Relaxed structures from a DFT study of Cu on Ga's site at the Ga core of the Lomer edge dislocation in GaP (F-43m)

They can include metastable forms and reference structures, such as a clean host or a free molecule. Learned potentials proposed many of the starting structures, and made any amorphous part.

The defect in the dipole's cell (CuGa279P280), relaxed in r2SCAN:
560
Lattice="19.1433 -19.3605 -1.9294 19.1434 19.3605 1.9258 0 0 15.4207" pbc="T T T"
Ga 19.177 -17.301 -0.001
P 17.374 -15.866 -0.002
P 21.191 -15.919 -0.002
Ga 19.665 -11.767 -0.002
Ga 23.498 -11.802 -0.002
Ga 15.92 -11.666 -0.002
Ga 12.158 -11.502 -0.002
P 25.496 -10.454 -0.003
P 21.599 -10.383 -0.004
P 10.216 -10.254 -0.002
P 14.089 -10.254 -0.003
P 17.829 -10.33 -0.003
Ga 8.3 -6.417 0.001
Ga 12.132 -6.411 -0.001
Ga 15.895 -6.286 -0.014
Ga 19.603 -6.205 -0.005
Ga 23.455 -6.205 -0.001
Ga 27.384 -6.126 -0.001
Ga 31.33 -6.129 -0.002
P 10.217 -5.162 0.002
P 6.465 -5.027 0.001
P 13.969 -5.015 -0.003
P 17.679 -4.802 -0.024
P 21.482 -4.822 -0.003
P 25.363 -4.771 -0.002
P 33.355 -4.774 -0.002
P 29.359 -4.658 -0.002
Ga 9.001 -1.188 0.002
Ga 11.423 -1.185 0.003
Ga 5.33 -0.79 0.001
Ga 15.097 -0.776 0
Ga 18.956 -0.75 -0.02
Ga 1.476 -0.715 0.001
Ga 22.837 -0.676 -0.005
Ga 35.879 -0.671 -0.003
Ga 26.789 -0.579 -0.002
Ga 31.929 -0.576 -0.002
P 18.795 -18.648 1.926
Ga 21.403 -14.55 1.926
Ga 17.592 -14.505 1.926
P 23.411 -13.199 1.925
P 19.55 -13.136 1.926
P 15.845 -12.991 1.926
Ga 10.216 -8.963 1.926
Ga 14.085 -8.957 1.922
Ga 17.834 -8.989 1.924
Ga 21.605 -8.992 1.924
Ga 25.49 -9.024 1.926
P 8.276 -7.711 1.928
P 12.152 -7.702 1.926
P 15.963 -7.608 1.917
P 19.697 -7.582 1.922
P 23.539 -7.612 1.925
P 27.424 -7.563 1.926
Ga 10.212 -3.881 1.929
Ga 6.581 -3.717 1.929
Ga 13.847 -3.709 1.927
Ga 17.477 -3.473 1.922
Ga 21.293 -3.454 1.926
Ga 25.229 -3.374 1.926
Ga 33.487 -3.375 1.926
Ga 29.357 -3.226 1.926
P 8.456 -2.43 1.928
P 11.969 -2.428 1.927
P 4.923 -2.13 1.928
P 15.504 -2.121 1.925
P 19.298 -2.062 1.934
P 23.153 -2.034 1.926
P 35.566 -2.034 1.925
P 27.161 -1.929 1.926
P 31.559 -1.929 1.925
Ga 7.865 1.835 1.928
Ga 12.558 1.834 1.928
Ga 3.892 2.014 1.928
Ga 16.534 2.002 1.918
Ga 20.392 2.049 1.927
Ga 24.183 2.112 1.925
Ga 34.537 2.12 1.925
Ga 27.711 2.574 1.925
Ga 31.01 2.575 1.925
P 10.209 2.987 1.928
P 5.995 3.331 1.927
P 14.43 3.328 1.927
P 18.38 3.432 1.927
P 22.199 3.482 1.926
P 25.766 3.767 1.926
P 32.953 3.773 1.925
P 29.36 4.122 1.926
Ga 8.271 7.419 1.928
Ga 12.148 7.415 1.929
Ga 16.069 7.546 1.926
Ga 19.905 7.574 1.925
Ga 23.65 7.675 1.921
Ga 27.42 7.851 1.924
P 10.211 8.883 1.928
P 14.072 8.899 1.927
P 17.971 8.962 1.927
P 21.742 9.012 1.925
P 25.483 9.09 1.923
Ga 23.692 13.045 1.928
Ga 16.116 13.146 1.927
Ga 19.972 13.132 1.927
P 18.097 14.529 1.927
P 21.907 14.515 1.927
Ga 19.177 -17.301 3.854
P 17.374 -15.866 3.854
P 21.191 -15.919 3.853
Ga 19.664 -11.767 3.853
Ga 23.498 -11.802 3.853
Ga 15.919 -11.665 3.854
Ga 12.16 -11.499 3.854
P 25.497 -10.456 3.853
P 21.599 -10.383 3.853
P 10.216 -10.253 3.855
P 17.828 -10.329 3.853
P 14.092 -10.249 3.853
Ga 8.298 -6.419 3.856
Ga 12.129 -6.411 3.854
Ga 15.883 -6.303 3.853
Ga 19.602 -6.216 3.853
Ga 23.458 -6.21 3.853
Ga 27.385 -6.127 3.853
Ga 31.33 -6.129 3.853
P 10.212 -5.164 3.855
P 6.464 -5.027 3.856
P 13.964 -5.019 3.854
P 17.666 -4.833 3.852
P 21.481 -4.828 3.853
P 25.363 -4.771 3.853
P 33.355 -4.774 3.853
P 29.359 -4.658 3.853
Ga 9.001 -1.187 3.854
Ga 11.423 -1.187 3.855
Ga 5.33 -0.79 3.856
Ga 15.098 -0.787 3.854
Ga 1.476 -0.715 3.856
Ga 18.953 -0.715 3.854
Ga 22.839 -0.674 3.854
Ga 35.879 -0.671 3.852
Ga 26.791 -0.578 3.854
Ga 31.929 -0.576 3.853
P 7.43 0.516 3.855
P 12.994 0.516 3.855
P 3.525 0.666 3.856
P 16.903 0.668 3.855
P 20.779 0.711 3.855
P 24.666 0.782 3.854
P 34.054 0.786 3.852
P 28.24 1.293 3.853
P 30.481 1.294 3.853
Ga 10.21 4.454 3.855
Ga 6.156 4.716 3.855
Ga 14.266 4.708 3.856
Ga 18.164 4.796 3.856
Ga 21.979 4.842 3.855
Ga 25.668 5.089 3.853
Ga 33.053 5.095 3.852
Ga 29.362 5.37 3.853
P 8.251 5.972 3.855
P 12.171 5.968 3.855
P 16.157 6.152 3.856
P 20.02 6.21 3.856
P 23.728 6.357 3.854
P 27.427 6.571 3.853
P 31.295 6.577 3.853
Ga 10.212 10.327 3.855
Ga 14.08 10.33 3.855
Ga 17.966 10.352 3.855
Ga 21.739 10.352 3.855
Ga 25.491 10.381 3.854
P 16.036 11.741 3.855
P 23.615 11.727 3.855
P 12.148 11.794 3.855
P 19.874 11.761 3.855
Ga 18.28 15.905 3.855
Ga 22.099 15.874 3.855
P 20.28 17.294 3.854
P 18.795 -18.648 5.781
Ga 21.402 -14.551 5.781
Ga 17.592 -14.505 5.781
P 23.41 -13.199 5.781
P 19.55 -13.136 5.781
P 15.845 -12.991 5.782
Ga 10.217 -8.962 5.784
Ga 14.085 -8.957 5.785
Ga 17.834 -8.989 5.782
Ga 21.605 -8.993 5.781
Ga 25.49 -9.025 5.78
P 8.278 -7.708 5.784
P 12.153 -7.701 5.783
P 15.963 -7.609 5.788
P 19.697 -7.582 5.783
P 23.539 -7.612 5.781
P 27.424 -7.564 5.781
Ga 10.213 -3.882 5.781
Ga 6.581 -3.717 5.783
Ga 13.848 -3.709 5.781
Ga 17.478 -3.474 5.783
Ga 21.293 -3.455 5.78
Ga 25.229 -3.374 5.781
Ga 33.487 -3.375 5.781
Ga 29.357 -3.226 5.781
P 8.457 -2.43 5.78
P 11.968 -2.429 5.781
P 4.923 -2.129 5.783
P 15.505 -2.121 5.783
P 19.299 -2.062 5.772
P 23.153 -2.034 5.782
P 35.566 -2.034 5.78
P 27.161 -1.929 5.781
P 31.559 -1.929 5.78
Ga 7.865 1.835 5.782
Ga 12.558 1.834 5.782
Ga 3.892 2.014 5.783
Ga 16.534 2.001 5.792
Ga 20.392 2.048 5.784
Ga 24.183 2.112 5.783
Ga 34.536 2.12 5.78
Ga 27.711 2.574 5.781
Ga 31.01 2.575 5.781
P 10.209 2.987 5.782
P 5.995 3.331 5.783
P 14.429 3.328 5.785
P 18.379 3.432 5.785
P 22.199 3.482 5.785
P 25.766 3.767 5.781
P 32.953 3.773 5.78
P 29.36 4.122 5.781
Ga 8.272 7.417 5.782
Ga 12.148 7.415 5.782
Ga 16.07 7.545 5.785
Ga 19.905 7.573 5.787
Ga 23.65 7.674 5.788
Ga 27.42 7.852 5.782
P 10.212 8.883 5.782
P 14.072 8.899 5.783
P 17.971 8.962 5.784
P 21.741 9.012 5.785
P 25.483 9.089 5.785
Ga 23.691 13.045 5.782
Ga 16.116 13.146 5.783
Ga 19.971 13.132 5.782
P 18.097 14.529 5.782
P 21.906 14.515 5.782
Ga 19.177 -17.301 7.709
P 17.373 -15.866 7.709
P 21.19 -15.919 7.709
Ga 19.664 -11.767 7.709
Ga 23.498 -11.802 7.709
Ga 15.919 -11.666 7.71
Ga 12.157 -11.502 7.71
P 25.496 -10.454 7.71
P 21.599 -10.383 7.709
P 10.216 -10.254 7.711
P 14.089 -10.254 7.71
P 17.829 -10.33 7.71
Ga 8.302 -6.416 7.71
Ga 12.133 -6.41 7.71
Ga 15.895 -6.287 7.718
Ga 19.603 -6.206 7.71
Ga 23.455 -6.205 7.707
Ga 27.384 -6.126 7.708
Ga 31.329 -6.129 7.708
P 10.217 -5.162 7.709
P 6.466 -5.025 7.712
P 13.969 -5.014 7.711
P 17.679 -4.804 7.727
P 21.482 -4.822 7.709
P 25.363 -4.771 7.708
P 33.355 -4.774 7.708
P 29.359 -4.658 7.709
Ga 9.001 -1.188 7.706
Ga 11.424 -1.186 7.706
Ga 5.33 -0.79 7.71
Ga 15.097 -0.777 7.708
Ga 18.955 -0.753 7.728
Ga 1.476 -0.715 7.711
Ga 22.836 -0.677 7.714
Ga 35.879 -0.671 7.708
Ga 26.789 -0.579 7.709
Ga 31.929 -0.576 7.708
P 7.431 0.516 7.71
P 12.989 0.521 7.711
P 3.525 0.666 7.711
P 16.91 0.668 7.723
P 20.773 0.7 7.704
P 24.665 0.779 7.709
P 34.054 0.786 7.707
P 28.24 1.292 7.707
P 30.48 1.294 7.708
Ga 10.207 4.456 7.708
Ga 6.155 4.716 7.71
Ga 14.259 4.713 7.711
Ga 18.16 4.786 7.72
Ga 21.968 4.821 7.723
Ga 25.665 5.085 7.711
Ga 33.052 5.095 7.708
Ga 29.36 5.369 7.708
P 8.249 5.973 7.71
P 12.166 5.972 7.708
P 16.155 6.148 7.713
P 20.017 6.202 7.716
P 23.718 6.344 7.719
P 27.424 6.569 7.71
P 31.293 6.577 7.707
Ga 10.212 10.327 7.71
Ga 14.08 10.33 7.711
Ga 17.966 10.353 7.712
Ga 21.739 10.356 7.712
Ga 25.494 10.386 7.711
P 16.035 11.742 7.711
P 23.616 11.73 7.711
P 12.148 11.794 7.71
P 19.874 11.763 7.71
Ga 18.28 15.905 7.71
Ga 22.099 15.874 7.709
P 20.28 17.294 7.709
P 18.796 -18.648 9.637
Ga 21.403 -14.551 9.636
Ga 17.592 -14.506 9.636
P 23.41 -13.199 9.636
P 19.55 -13.136 9.636
P 15.845 -12.992 9.637
Ga 10.217 -8.962 9.638
Ga 14.085 -8.959 9.638
Ga 17.838 -8.988 9.637
Ga 21.604 -8.989 9.636
Ga 25.486 -9.019 9.637
P 8.28 -7.706 9.639
P 12.154 -7.701 9.637
P 15.963 -7.612 9.639
P 19.698 -7.578 9.638
P 23.535 -7.605 9.638
P 27.422 -7.562 9.636
Ga 10.219 -3.884 9.635
Ga 6.582 -3.715 9.639
Ga 13.853 -3.707 9.638
Ga 21.248 -3.422 9.622
Ga 25.223 -3.372 9.635
Ga 33.486 -3.375 9.636
Ga 29.355 -3.225 9.636
P 8.462 -2.432 9.633
P 11.973 -2.423 9.636
P 4.924 -2.128 9.638
P 15.501 -2.102 9.642
P 23.148 -2.041 9.636
P 35.566 -2.034 9.635
P 27.159 -1.931 9.636
P 31.558 -1.929 9.636
Ga 7.866 1.835 9.637
Ga 12.544 1.844 9.636
Ga 3.892 2.014 9.638
Ga 24.178 2.102 9.641
Ga 34.536 2.12 9.635
Ga 27.707 2.572 9.635
Ga 31.008 2.574 9.636
P 10.203 2.992 9.636
P 5.995 3.331 9.638
P 14.413 3.335 9.637
P 18.368 3.411 9.644
P 25.76 3.762 9.638
P 32.951 3.772 9.635
P 29.357 4.121 9.635
Ga 8.271 7.419 9.638
Ga 12.147 7.416 9.637
Ga 16.069 7.544 9.64
Ga 19.905 7.575 9.641
Ga 23.651 7.678 9.64
Ga 27.42 7.852 9.637
P 10.21 8.884 9.638
P 14.071 8.899 9.638
P 17.97 8.962 9.639
P 21.741 9.014 9.639
P 25.484 9.091 9.639
Ga 23.693 13.048 9.638
Ga 16.115 13.147 9.638
Ga 19.972 13.134 9.638
P 18.097 14.53 9.637
P 21.907 14.517 9.637
Ga 17.502 -3.408 9.657
P 19.327 -1.972 9.7
Ga 16.501 1.988 9.676
Ga 20.36 1.988 9.66
P 22.177 3.443 9.655
Ga 19.177 -17.301 11.564
P 17.373 -15.867 11.564
P 21.191 -15.919 11.564
Ga 19.665 -11.767 11.564
Ga 23.497 -11.801 11.564
Ga 15.92 -11.666 11.564
Ga 12.158 -11.503 11.564
P 25.495 -10.453 11.564
P 21.599 -10.382 11.563
P 10.216 -10.254 11.565
P 14.089 -10.255 11.564
P 17.829 -10.331 11.564
Ga 8.302 -6.414 11.565
Ga 12.133 -6.411 11.564
Ga 15.895 -6.289 11.563
Ga 19.607 -6.198 11.563
Ga 23.441 -6.191 11.563
Ga 27.38 -6.124 11.564
Ga 31.328 -6.128 11.564
P 10.219 -5.159 11.566
P 6.465 -5.025 11.566
P 13.97 -5.014 11.564
P 17.675 -4.805 11.562
P 21.472 -4.797 11.563
P 25.36 -4.769 11.564
P 33.354 -4.774 11.564
P 29.357 -4.657 11.564
Ga 8.996 -1.198 11.565
Ga 11.432 -1.196 11.565
Ga 5.331 -0.791 11.566
Ga 1.476 -0.715 11.566
Ga 15.1 -0.749 11.563
Cu 18.867 -0.69 11.564
Ga 22.807 -0.684 11.565
Ga 35.879 -0.671 11.563
Ga 26.783 -0.581 11.564
Ga 31.928 -0.577 11.563
P 7.435 0.515 11.566
P 12.975 0.531 11.566
P 20.705 0.602 11.569
P 3.527 0.666 11.566
P 16.954 0.66 11.567
P 24.65 0.768 11.564
P 34.054 0.786 11.562
P 28.235 1.291 11.563
P 30.477 1.293 11.563
Ga 10.206 4.458 11.566
Ga 6.155 4.716 11.566
Ga 14.255 4.713 11.566
Ga 18.163 4.783 11.566
Ga 21.971 4.826 11.566
Ga 25.665 5.085 11.564
Ga 33.051 5.094 11.563
Ga 29.359 5.367 11.563
P 8.248 5.974 11.566
P 12.164 5.974 11.566
P 16.155 6.146 11.566
P 20.017 6.204 11.566
P 23.72 6.346 11.565
P 27.423 6.568 11.564
P 31.292 6.574 11.563
Ga 10.21 10.328 11.566
Ga 14.079 10.331 11.566
Ga 17.965 10.353 11.566
Ga 21.739 10.356 11.565
Ga 25.494 10.388 11.565
P 16.035 11.742 11.565
P 23.616 11.731 11.565
P 12.147 11.795 11.566
P 19.874 11.764 11.565
Ga 18.28 15.905 11.565
Ga 22.099 15.875 11.565
P 20.281 17.294 11.565
P 19.328 -1.969 13.428
P 18.795 -18.648 13.492
Ga 21.403 -14.551 13.491
Ga 17.592 -14.506 13.491
P 23.411 -13.199 13.491
P 19.55 -13.136 13.491
P 15.845 -12.992 13.491
Ga 10.217 -8.962 13.492
Ga 14.085 -8.959 13.49
Ga 17.838 -8.988 13.49
Ga 21.604 -8.989 13.49
Ga 25.486 -9.019 13.49
P 8.28 -7.706 13.493
P 12.154 -7.701 13.492
P 15.963 -7.612 13.487
P 19.698 -7.578 13.488
P 23.535 -7.605 13.488
P 27.422 -7.562 13.491
Ga 10.218 -3.884 13.495
Ga 6.581 -3.716 13.495
Ga 13.851 -3.708 13.49
Ga 17.5 -3.406 13.464
Ga 21.25 -3.422 13.505
Ga 25.223 -3.372 13.492
Ga 33.487 -3.375 13.491
Ga 29.355 -3.225 13.491
P 8.46 -2.432 13.496
P 11.973 -2.423 13.494
P 4.924 -2.129 13.494
P 15.499 -2.101 13.486
P 23.149 -2.041 13.493
P 35.566 -2.034 13.491
P 27.159 -1.931 13.492
P 31.558 -1.929 13.491
Ga 7.866 1.835 13.494
Ga 12.545 1.845 13.495
Ga 3.892 2.014 13.494
Ga 16.502 1.99 13.456
Ga 20.362 1.991 13.472
Ga 24.178 2.103 13.488
Ga 34.536 2.119 13.49
Ga 27.707 2.571 13.491
Ga 31.008 2.574 13.49
P 10.203 2.992 13.495
P 5.995 3.331 13.493
P 14.414 3.336 13.496
P 18.369 3.412 13.49
P 22.178 3.445 13.478
P 25.76 3.762 13.49
P 32.951 3.771 13.49
P 29.357 4.12 13.491
Ga 8.27 7.42 13.494
Ga 12.146 7.416 13.494
Ga 16.069 7.544 13.491
Ga 19.905 7.575 13.491
Ga 23.651 7.678 13.49
Ga 27.42 7.852 13.491
P 10.21 8.884 13.494
P 14.071 8.899 13.493
P 17.97 8.962 13.493
P 21.741 9.014 13.492
P 25.484 9.092 13.491
Ga 23.692 13.047 13.492
Ga 16.115 13.147 13.493
Ga 19.971 13.134 13.493
P 18.096 14.53 13.493
P 21.907 14.517 13.492
P 7.431 0.515 15.421
P 12.989 0.522 15.419
P 3.525 0.666 15.422
P 16.91 0.669 15.408
P 20.775 0.702 15.428
P 24.665 0.78 15.42
P 34.054 0.786 15.418
P 28.239 1.292 15.419
P 30.48 1.294 15.419
Ga 10.207 4.457 15.423
Ga 6.155 4.716 15.421
Ga 14.259 4.713 15.421
Ga 18.161 4.787 15.412
Ga 21.968 4.823 15.409
Ga 25.665 5.085 15.417
Ga 33.052 5.094 15.417
Ga 29.36 5.367 15.418
P 8.249 5.973 15.421
P 12.166 5.973 15.423
P 16.155 6.149 15.42
P 20.017 6.203 15.416
P 23.719 6.345 15.411
P 27.423 6.568 15.417
P 31.292 6.574 15.417
Ga 10.211 10.328 15.421
Ga 14.079 10.331 15.42
Ga 17.966 10.353 15.42
Ga 21.739 10.355 15.419
Ga 25.494 10.388 15.418
P 16.035 11.742 15.421
P 23.616 11.73 15.42
P 12.147 11.795 15.421
P 19.874 11.763 15.42
Ga 18.28 15.905 15.42
Ga 22.099 15.874 15.42
P 20.281 17.294 15.42
